DFT results

crystal  system  functional  remark  result
Cl-covered Ge(110)  reaction SiH2Cl2(g) + Cl* → H* + SiHCl3(g) (exchange with a surface group; the two bonds swap partners) at a surface Ge atom, 1.36 nm² cell  rev-vdW-DF2//r2SCAN+rVV10  not checked against measurements; includes the strain of a crowded layer  reactant adsorption energy (negative if bound) -0.38 eV; E_rxn (separated products vs. separated reactants) -0.72 eV; reaction energy excluding product desorption (separated reactants to adsorbed products) -1.03 eV; E_des (product) 0.31 eV
clean Si(001)-2x1 with its in-plane lattice constant changed by −1.5%  reaction SiH2Cl2(g) → SiHCl2* + H* (dissociative adsorption) at the two atoms of one dimer (bare Si and bare Si), 2.29 nm² surface cell  r2SCAN+rVV10  not checked against measurements  reactant adsorption energy (negative if bound) -0.46 eV; energy change on going from the separated reactants to the product -2.36 eV
bare (0001) surface of α-Al2O3  reaction SiMe2(NMe2)2 → SiMe2(NMe2)* + NMe2* (dissociative adsorption), 1.37 nm² surface cell  r2SCAN+rVV10  not checked against measurements  reactant adsorption energy (negative if bound) -2.51 eV; energy change on going from the separated reactants to the product -2.62 eV; E(product, best site found) − E(separated reactants) -3.01 eV
otherwise H-terminated Si(001)-(2×1)  reaction SiH2Cl2(g) → SiH2Cl* + Cl* (dissociative adsorption; SiH2Cl goes to the Si atom and Cl to the Ge atom) at neighbouring atoms of two dimers in one row (bare Si and bare Ge), 2.36 nm² surface cell  HSE06-D3(BJ)//r2SCAN+rVV10  not checked against measurements  reactant adsorption energy (negative if bound) -0.55 eV; energy change on going from the separated reactants to the product -2.16 eV; E(product, best site found) − E(separated reactants) -2.59 eV